DFT results

When Rb2ScAgCl6 (Fm-3m) is calculated with PBEsol (remark: without LO-TO splitting), the highest zone-center phonon is 310 cm-1.
We ran MACE-MPA-0 (machine-learned potential) on rhombohedral Zn3Hg2S3Te2 (No. 160) (remark: without LO-TO splitting) and found that its highest zone-center phonon is 280 cm-1.